compound	system	theory	remark	Ru 3d5/2 binding energy (referenced to the Fermi level, calibrated to one measured line) [eV]	Ru 3d5/2 relative binding energy (substrate line set to zero) [eV]
clean Ru(0001)	surface Ru atom (bonded to 9 Ru, and to C of the adsorbate; level with the adsorbate-free surface's top heavy atom) beside intact adsorbed (benzene)(1,3-cyclohexadiene)ruthenium, 0.99 nm⁻² coverage	RPBE ΔSCF on r2SCAN+rVV10 geometries	its lab check passed, but had no case like this; partly dissociated, with a bond stretched by over 18%; at best metastable, as a reacted form is lower	279.70	-0.30